Simulation summary

Calculations on Ni₁₄PtZn (space group Amm2) with r²SCAN yield a Ni 3d partial density of states at the Fermi level per eV per Ni atom of 1.07, a Pt 5d partial density of states at the Fermi level per eV per Pt atom of 0.40 and a Zn 3d partial density of states at the Fermi level per eV per Zn atom of 0.014.
Calculations on ZrWSi (space group Pnma) with r²SCAN yield a Zr 4d partial density of states at the Fermi level per eV per Zr atom of 0.47, a W 5d partial density of states at the Fermi level per eV per W atom of 0.48 and a Si 3p partial density of states at the Fermi level per eV per Si atom of 0.078.
With r²SCAN, we obtain for FeRh₉Zn₂ (space group P4/mmm) a Fe 3d partial density of states at the Fermi level per eV per Fe atom of 0.47, a Rh 4d partial density of states at the Fermi level per eV per Rh atom of 1.13 and a Zn 3d partial density of states at the Fermi level per eV per Zn atom of 0.026.
Calculations on CrRh₂Ir (space group Amm2) with r²SCAN yield a Cr 3d partial density of states at the Fermi level per eV per Cr atom of 1.07, a Rh 4d partial density of states at the Fermi level per eV per Rh atom of 0.85 and an Ir 5d partial density of states at the Fermi level per eV per Ir atom of 0.75.
With r²SCAN, we obtain for ZrGa3 (space group Pm-3m) a Zr 4d partial density of states at the Fermi level per eV per Zr atom of 0.50, a Ga 4s partial density of states at the Fermi level per eV per Ga atom of 0.10 and a Ga 4p partial density of states at the Fermi level per eV per Ga atom of 0.19.
Calculations on La₂Pd₄Pt₂Si (space group I4/mmm) with r²SCAN yield a La 5d partial density of states at the Fermi level per eV per La atom of 0.24, a La 4f partial density of states at the Fermi level per eV per La atom of 0.048, a Pd 4d partial density of states at the Fermi level per eV per Pd atom of 0.22, a Pt 5d partial density of states at the Fermi level per eV per Pt atom of 0.27 and a Si 3p partial density of states at the Fermi level per eV per Si atom of 0.55.
Calculations on Ca₂Pd₃Ga₅ (space group Ibam) with r²SCAN yield a Ca 3d partial density of states at the Fermi level per eV per Ca atom of 0.33, a Pd 4d partial density of states at the Fermi level per eV per Pd atom of 0.21, a Ga 4s partial density of states at the Fermi level per eV per Ga atom of 0.051 and a Ga 4p partial density of states at the Fermi level per eV per Ga atom of 0.39.
With r²SCAN, we obtain for TiV₂W (space group F4̄3m) a Ti 3d partial density of states at the Fermi level per eV per Ti atom of 0.73, a V 3d partial density of states at the Fermi level per eV per V atom of 0.81 and a W 5d partial density of states at the Fermi level per eV per W atom of 0.59.
Calculations on FeRhPt₃ (space group Cmcm) with r²SCAN yield a Fe 3d partial density of states at the Fermi level per eV per Fe atom of 0.36, a Rh 4d partial density of states at the Fermi level per eV per Rh atom of 0.94 and a Pt 5d partial density of states at the Fermi level per eV per Pt atom of 0.57.
With r²SCAN, we obtain for Eu₃Al₂Ge₄ (space group C2/m) a Eu 5d partial density of states at the Fermi level per eV per Eu atom of 0.16, a Eu 4f partial density of states at the Fermi level per eV per Eu atom of 0.48, an Al 3p partial density of states at the Fermi level per eV per Al atom of 0.031, a Ge 4s partial density of states at the Fermi level per eV per Ge atom of 0.007 and a Ge 4p partial density of states at the Fermi level per eV per Ge atom of 0.087.
Calculations on SrLaRh (space group P3m1) with r²SCAN+rVV10 yield a Sr 4d partial density of states at the Fermi level per eV per Sr atom of 0.32, a La 5d partial density of states at the Fermi level per eV per La atom of 0.39, a La 4f partial density of states at the Fermi level per eV per La atom of 0.026 and a Rh 4d partial density of states at the Fermi level per eV per Rh atom of 0.073.
With r²SCAN, we obtain for Y₄GaSbN (space group Cmcm) an Y 4d partial density of states at the Fermi level per eV per Y atom of 0.84, a Ga 4s partial density of states at the Fermi level per eV per Ga atom of 0.013, a Ga 4p partial density of states at the Fermi level per eV per Ga atom of 0.26, a Sb 5s partial density of states at the Fermi level per eV per Sb atom of 0.009, a Sb 5p partial density of states at the Fermi level per eV per Sb atom of 0.075 and a N 2p partial density of states at the Fermi level per eV per N atom of 0.067.
With r²SCAN, we obtain for Y₂Cu₃Ga₆ (space group P6̄2m) an Y 4d partial density of states at the Fermi level per eV per Y atom of 1.02, a Cu 3d partial density of states at the Fermi level per eV per Cu atom of 0.11, a Ga 4s partial density of states at the Fermi level per eV per Ga atom of 0.047 and a Ga 4p partial density of states at the Fermi level per eV per Ga atom of 0.42.
Calculations on Ba₂PdCu₃Sn₄ (space group P4̄m2) with r²SCAN yield a Ba 5d partial density of states at the Fermi level per eV per Ba atom of 0.55, a Pd 4d partial density of states at the Fermi level per eV per Pd atom of 0.30, a Cu 3d partial density of states at the Fermi level per eV per Cu atom of 0.12, a Sn 5s partial density of states at the Fermi level per eV per Sn atom of 0.058 and a Sn 5p partial density of states at the Fermi level per eV per Sn atom of 0.56.
With r²SCAN, we obtain for Gd₂Ti₃Ge₄ (space group Pnma) a Gd 5d partial density of states at the Fermi level per eV per Gd atom of 0.39, a Gd 4f partial density of states at the Fermi level per eV per Gd atom of 0.032, a Ti 3d partial density of states at the Fermi level per eV per Ti atom of 0.91, a Ge 4s partial density of states at the Fermi level per eV per Ge atom of 0.011 and a Ge 4p partial density of states at the Fermi level per eV per Ge atom of 0.16.
With r²SCAN, we obtain for Mg₁₇RhAl₁₁ (space group Cm) a Rh 4d partial density of states at the Fermi level per eV per Rh atom of 0.41 and an Al 3p partial density of states at the Fermi level per eV per Al atom of 0.30.